ZnBeSe2 (Pm); r2SCAN; formation energy -0.86 eV/atom
orthorhombic BaHfLaN2O4Ta (#36); r2SCAN+rVV10; formation energy -2.88 eV/atom
ZnAl2SiN4 (Pc); r2SCAN; formation energy -1.29 eV/atom
AlHI2 (P21); r2SCAN+rVV10; formation energy -0.49 eV/atom
CrB-type GeSr; r2SCAN; formation energy -0.72 eV/atom
tetragonal I7Na2RbTl4 (#139); HSE06; formation energy -1.05 eV/atom
tetragonal N4OSr4U (#87); r2SCAN; formation energy -1.62 eV/atom
SnO(SO4) (C2/c); r2SCAN; formation energy -1.51 eV/atom
Ba7I2F12 (P-6); r2SCAN; formation energy -3.88 eV/atom
orthorhombic Cd3N4W (#31); HSE06; formation energy 0.04 eV/atom
tetragonal N35Ti28Zn (#87); r2SCAN; formation energy -1.70 eV/atom
rhombohedral KN5Ti4 (#166); r2SCAN; formation energy -1.62 eV/atom